{"compound": "(101) surface of α-cristobalite SiO2 with 4.9 Q³ silanols/nm²", "system": "band of the O-H stretch of hydrogen-bonded OH bonded to Si (the higher in wavenumber of 2 such; one mode per cell) at the reacting site after the step O-H* + SiMe3(NEt2) → O-SiMe2(NEt2)* + CH4, A_cell = 1.6 nm²", "method": "rev-vdW-DF2", "remark": "not checked against measurements; the product may have lower forms", "absolute IR intensity A per cell (E-field perpendicular to the surface) [km/mol]": 1.1}